Y2PdAs2 [P6_3/mmc, #194] by r²SCAN => density 6.53 g/cm³, energy above competing phases 24 meV/atom, cohesive energy 5.10 eV/atom, states at Fermi level 0.25 per eV per atom
PbIr4Te3 [P63/mmc] by r²SCAN => formation energy 0.09 eV per atom
NiSi2O5 [P1, #1] by r²SCAN+U (remark: the magnetic order is undecided) => magnetic moment 0.08 μB per atom
WRe [Fd-3m, #227] by r²SCAN => volume 15.3 Å³ per atom
α-lithium aluminum hydride [P2_1/c, #14] by r²SCAN => mass that the first step gives off as H2 5.31 %
InSi6 [Cmcm] by r²SCAN => calculated band gap 0.00 eV
CrTi3N4 [Pm-3m, #221] by r²SCAN => volume 9.3 Å³ per atom
MgZnBeO3 [P61] by r²SCAN => formation energy -2.46 eV per atom
YNi2Au3 [Cm, #8] by r²SCAN => magnetic moment 0.00 μB per atom
TlInSiF6 [Cmme, #67] by r²SCAN+rVV10 => volume 15.9 Å³ per atom
ZrTiCr2As2 (102) surface [Pmc2_1, #26] by r²SCAN => surface energy 1.34 J/m²
Cu2NiWO5 [P-1, #2] by r²SCAN+U => density 6.75 g/cm³, energy above competing phases 53 meV/atom